First-principles data

Crystal & Space group & System & Theory & Remark & Result \\
\hline
gas-phase reaction NiCl2 → NiCl + Cl & - & - & RPBE//PBE0-D3(BJ) & - & molar reaction enthalpy at 298 K 360.1 kJ/mol \\
Ti$_{8}$C$_{5}$ & R-3m & - & r²SCAN+rVV10//rev-vdW-DF2 & not checked against measurements & formation energy from the elements -0.9 eV atom⁻¹ \\
VSi2 & P6222 & interstitial O & DFT (r2SCAN) & - & Ω$_{rel}$ (supercell size: 243 sites) 11.9 Å³; separation between the defect atom and its nearest Si neighbour 1.69 Å; Bader charge of the O defect atom -1.71 e \\
the reaction CH3C(C)CH3* → CH3C(C)CH2* + H* on Ir(111) & - & - & rev-vdW-DF2 & not checked against measurements & ΔE$_{rxn}$ (species adsorbed separately) -0.01 eV \\